First-principles data

r2SCAN predicts that Cr2Te3 in P-31c has a bulk modulus B_0 of 45 GPa.
r2SCAN gives MnCoSi2 in P21 a bulk modulus B_0 of 206 GPa.